Compound; Case; Functional; Remark; Result
m-ZrO₂ (1̄11) slab in vacuum (P21/c, 6 cation layers); 2×1 cell, bare, doped with 2 La for Zr and 1 O vacancy per 89 Å² cell, dopants in the outermost cation layer; LDA on r²SCAN+rVV10 geometries; not checked against measurements; "solution energy (hexagonal La₂O₃ consumed, monoclinic ZrO₂ formed) -0.819 eV per La; dopant-induced shift in the vacuum-level step ΔE_vac (dopant side minus far side) -0.73 eV"
a free-standing (101) film of 6 cation layers cut from tetragonal (P42/nmc) Hf0.5Zr0.5O2; indexed on a 3.6 × 3.6 × 5.2 Å cell, Hf and Zr in alternate planes, 1×2 cell, bare, doped with 2 La for Hf and 1 O vacancy per 90 Å² cell, dopants in the second cation layer at the face with the lower vacuum level before doping; r²SCAN on r²SCAN+rVV10 geometries; not checked against measurements; "solution energy (hexagonal La₂O₃ consumed, monoclinic HfO₂ formed) -0.476 eV per La; change in the vacuum-level step ΔE_vac due to doping (high-E_vac minus low-E_vac surface, labeled before doping) 0.85 eV"
a free-standing (110) film of 6 cation layers cut from rutile (P42/mnm) TiO2; 2×1 cell, bare, doped with 1 La for Ti and 1 interstitial H per 38 Å² cell, dopants in the second cation layer; r²SCAN+rVV10; not checked against measurements; "solution energy (taking up hexagonal La2O3 and H2O and giving off rutile TiO2) 0.840 eV per La; dopant-induced shift in the vacuum-level step ΔE_vac (dopant side minus far side) 0.47 eV"
isolated slab with 6 metal-atom layers built from bulk ferroelectric Pca21 HfO₂ in the (010) orientation; polar axis c, 2×1 cell, bare, doped with 2 La for Hf and 1 O vacancy per 53 Å² cell, dopants in the second cation layer at the face with the higher vacuum level before doping; PBEsol on r²SCAN+rVV10 geometries; not checked against measurements; "solution energy (hexagonal La₂O₃ consumed, monoclinic HfO₂ formed) -0.513 eV per La; change in the vacuum-level step ΔE_vac due to doping (high-E_vac minus low-E_vac surface, labeled before doping) -0.42 eV"